According to r2SCAN with spin–orbit coupling, BaPb3O4 [P-62c] has a valence spin splitting of 0.00 meV and a conduction spin splitting of 0.00 meV.
According to r2SCAN with spin–orbit coupling, C14H10O8 [C2/c] has a valence spin splitting of 0.00 meV, a valence spin splitting coefficient α of 0.00 eV Å, a conduction spin splitting of 0.00 meV and a conduction spin splitting coefficient α of 0.00 eV Å.
According to r2SCAN with spin–orbit coupling, Na2SrF4 [I41/amd] has a valence spin splitting of 0.00 meV, a valence spin splitting coefficient α of 0.00 eV Å, a conduction spin splitting of 0.00 meV and a conduction spin splitting coefficient α of 0.00 eV Å.
According to r2SCAN with spin–orbit coupling, C14H12ClNO2S [P-1] has a valence spin splitting of 0.00 meV, a valence spin splitting coefficient α of 0.00 eV Å, a conduction spin splitting of 0.00 meV and a conduction spin splitting coefficient α of 0.00 eV Å.
According to r2SCAN with spin–orbit coupling, CuPO4 [P21/c] has a valence spin splitting of 0.00 meV, a valence spin splitting coefficient α of 0.00 eV Å, a conduction spin splitting of 0.00 meV and a conduction spin splitting coefficient α of 0.00 eV Å.
At the r2SCAN with spin–orbit coupling level, AgSbSe2 [C2/c] shows a valence spin splitting of 0.00 meV, a valence spin splitting coefficient α of 0.00 eV Å, a conduction spin splitting of 0.00 meV and a conduction spin splitting coefficient α of 0.00 eV Å.
According to r2SCAN with spin–orbit coupling, C11H9Cl2NO2 [P-1] has a valence spin splitting of 0.00 meV, a valence spin splitting coefficient α of 0.00 eV Å, a conduction spin splitting of 0.00 meV and a conduction spin splitting coefficient α of 0.00 eV Å.
According to r2SCAN with spin–orbit coupling, GaO [Imm2] has a valence spin splitting of 1 meV and a conduction spin splitting of 0.00 meV.
At the r2SCAN with spin–orbit coupling level, Mg2ZnN2 [I4/mmm] shows a valence spin splitting of 0.00 meV, a valence spin splitting coefficient α of 0.00 eV Å, a conduction spin splitting of 0.00 meV and a conduction spin splitting coefficient α of 0.00 eV Å.
According to r2SCAN with spin–orbit coupling, C10H10Br2Cl4N2O2U [C2/m] has a valence spin splitting of 0.00 meV, a valence spin splitting coefficient α of 0.00 eV Å, a conduction spin splitting of 0.00 meV and a conduction spin splitting coefficient α of 0.00 eV Å.
According to r2SCAN with spin–orbit coupling, LiAg3O2 [Ibam] has a valence spin splitting of 0.00 meV, a valence spin splitting coefficient α of 0.00 eV Å, a conduction spin splitting of 0.00 meV and a conduction spin splitting coefficient α of 0.00 eV Å.
At the r2SCAN with spin–orbit coupling level, Ba2GeSb2 [P21/c] shows a valence spin splitting of 0.00 meV, a valence spin splitting coefficient α of 0.00 eV Å, a conduction spin splitting of 0.00 meV and a conduction spin splitting coefficient α of 0.00 eV Å.